DFT results

r2SCAN+SOC run on LaYV2O8 [No. 119] finished: computed band gap = 3.39 eV
PBEsol run on V2MoAl [No. 131] (remark: doubtful) finished: phonon resistivity ρph perpendicular to c at T = 300 K = 123.7 μΩ cm, phonon contribution to the c-axis resistivity at 300 K = 168.2 μΩ cm, total EPC strength λ = 1.586, electronic mean free path ℓ at 300 K = 0.765 nm
WC run on platinum monoboride (PtB) [No. 62] finished: DOS within ~0.2 eV of EF = 0.182 states/eV per atom
LDA run on CsKH2I4 [I422], at 1 GPa (remark: without LO-TO splitting) finished: ω_max(Γ) = 1058 cm⁻¹